Simulation summary

a Ga2AlP2As(11-20) slab (P3m1, No. 156) (film thickness 3.9 Å) was studied in HSE06@PBE, where its calculated band gap equals 2.60 eV.
an ordered Hf0.5Zr0.5N(001) slab (I4_1/amd, No. 141) (film thickness 4.6 Å) was studied in r²SCAN, where its density of states within about 0.2 eV of the Fermi level equals 0.498 states/eV per atom.
Within PW91, a neutral P vacancy (V(P)) in InBPSb (R3m, No. 160) (28-atom simulation cell) is found to have a net spin moment of the cell of 1 μB and a largest spin moment on one atom of 0.461 μB.
A (001)-oriented surface of molybdenum tetraphosphide (MoP4) (C2/c, No. 15) (film thickness 8.1 Å) was studied in PBEsol, where its surface energy equals 1.19 J/m².